[PBEsol] Hf2Ru6B (Fm-3m): V/N = 14.0 Å3/atom
[PBEsol] ordered HfZn₀.₅Cd₀.₅ (P4/mmm), with the lattice vectors of Hf₂ZnIn (remark: doubtful: two programs disagree under PBEsol): (ρλ)_c = 19.91 10⁻¹⁶ Ω m²
[r2SCAN] ordered Mo₀.₅W₀.₅O₃ (P4/n) (remark: doubtful): average electron effective mass = 0.29 m_0
[PBEsol+DMFT] ordered MoSi₀.₅Ge₀.₅ (Pmmm): maximum long-time d-shell magnetic moment in the paramagnetic phase = 0.159 μ_B, highest instantaneous on-site magnetic moment of the d electrons = 1.749 μ_B, quasiparticle mass enhancement factor m*/mb = 1.141
[HISS] Cu₂CoCrO₄ (C2/m), (001) in-plane biaxial strain of +2.4%: V/N = 10.6 Å3/atom
[PBEsol] YMnCo₄ (F4̄3m): unit-cell edge length a = 6.838 Å, ρ_calc = 7.886 g/cm^3, mean distance to the closest neighbouring atom = 2.544 Å
[LDA] SnNiSb (F-43m): lowest ω_opt(Γ) (< 0 if imaginary) = 123.8 cm-1
[LDA] AuGaO₂ (R3̄m): calculated VBM–CBM gap = 0.00 eV
[HSE06] Al5PAs4 (R3m): formation energy from the elements = -0.64 eV atom⁻¹
[r2SCAN-L] ordered Ba₀.₅Ca₀.₅ (P3̄m1): formation energy from the elements = 0.08 eV atom⁻¹
[PBEsol] Li2NaAuO (P4/mmm): hole effective mass (harmonic mean over directions) = 0.341 m_0, VRH shear modulus G = 26.80 GPa, VRH Young's modulus = 67.49 GPa, second-order elastic constant C11 = 79.12 GPa, second-order elastic constant C12 = 52.84 GPa
[PBEsol] Mg₂AuCu (P4/mmm): V/N = 16.2 Å3/atom
[r2SCAN] In₂GaAlP₄ (P4̄m2): ρ_calc = 4.075 g/cm^3, mean distance to the closest neighbouring atom = 2.426 Å, unit-cell edge length a = 4.011 Å, c = 11.40 Å, ⟨d⟩ from the P site to its 4 NNs = 2.463 Å
[PBEsol] Cd₂GaPN₄ (Pmn2₁): bulk modulus = 166 GPa
[optPBE-vdW] Ca₂MgNBi (P4/mmm): VRH shear modulus G = 48.06 GPa, VRH Young's modulus = 113.8 GPa, second-order elastic constant C11 = 118.4 GPa, second-order elastic constant C12 = 17.16 GPa, second-order elastic constant C13 = 38.96 GPa, second-order elastic constant C33 = 115.5 GPa
[LDA] Sn2GeSi5 (Cmm2) (remark: without LO-TO splitting): ω_max(Γ) = 462 cm-1
[PET-OMat-S (machine-learned potential)] ordered Mg₀.₅Zn₀.₅S (I4̄2d), under uniaxial strain of +3% in the [110] direction, other dimensions fixed (remark: without LO-TO splitting): ω_max(Γ) = 321 cm-1
[MACE-MPA-0 (machine-learned potential)] SiGeO4 (P1): V/N = 16.4 Å3/atom
[r2SCAN] InMnGaF₆ (P312) (remark: without LO-TO splitting): ω_max(Γ) = 507 cm-1
[MACE-MPA-0 (machine-learned potential)] Ti₃Cu₄Ge₂ (P6̄2m): formation energy from the elements = -0.34 eV atom⁻¹
[HSE06] YPdHgGe₂ (I4̄m2), with the lattice vectors of YPdZnGe₂: lowest ω_opt(Γ) (< 0 if imaginary) = 71.22 cm-1
[LDA] CuSnS3 (R-3), -2.25% uniaxial strain along [0001] (remark: doubtful: it relaxed to a cell whose proportions differ from the given one's by over 8%; without LO-TO splitting): ω_max(Γ) = 336 cm-1
[HLE17] GdCuOSe (P4/nmm): largest atomic spin magnetic moment = 6.605 μ_B
[TM] PbHg₄Te₃Se₂ (C2/m) (remark: doubtful: it includes the strain energy of another functional's geometry): formation energy from the elements = -0.11 eV atom⁻¹
[HSE06+D3] KH4WNS4 (I-4): calculated direct band gap = 2.906 eV
[PBEsol+D3(BJ)] CaMgZn2Al2 (P-3m1): formation energy from the elements = -0.17 eV atom⁻¹
[PBEsol] Na₃LiCl₃Br (P4/mmm): formation energy from the elements = -1.78 eV atom⁻¹
[MS0] K₃PS₃ (R3m): formation energy from the elements = -1.07 eV atom⁻¹
[LDA] SnPb₅Te₆ (P3̄1m): V/N = 32.4 Å3/atom
[r2SCAN+D4] CsK₂AsO₄ (I4̄2m), at a pressure of 10 GPa: lowest ω_opt(Γ) (< 0 if imaginary) = 36.52 cm-1, average high-frequency dielectric constant = 2.786, polarization-averaged long-wavelength refractive index = 1.669, optical birefringence (extraordinary minus ordinary) = -0.007
[HSE06] AlB2-type CaSi₂ (P6/mmm), at a pressure of 10 GPa: density of states within about 0.2 eV of the Fermi energy = 0.412 states/eV per atom, average vF = 6.054 10⁵ m/s
[LDA] MnFe₇N₂ (I4/mmm): net spin moment = 2.09 μB/atom